Calculated properties

Task: estimate the MS0 result for ScInCl4Br2 (C2) (remark: doubtful: it includes the strain energy of another functional's geometry).
Answer: formation enthalpy -1.65 eV atom⁻¹